First-principles data

| compound | space group | case | method | computed smallest direct gap [eV] |
|---|---|---|---|---|
| BiSbTe₃ | Cm, No. 8 | - | HSE06@PBE | 0.594 |
| Al₂GaScN₄ | Cm, No. 8 | -3% uniaxial strain along [010] | GGA-PBEsol | 3.309 |